Calculated properties

## Nowotny–Juza LiMgAs, at 5 GPa
HSE03 results
calculated minimum direct energy gap: 2.842 eV

## rock-salt ZrN (Fm-3m), at 5 GPa
RPBE results
DOS near EF (about ±0.2 eV): 0.331 states/eV per atom
average vF: 10.31 10⁵ m/s

## ordered ZnS₀.₅Se₀.₅ (No. 115), -3% biaxial strain in the (001) plane
PBEsol results
volume per atom: 20.2 Å³/atom

## KYS2 (R-3m)
LDA results
remark: without LO-TO splitting
top zone-centre optical mode: 276 1/cm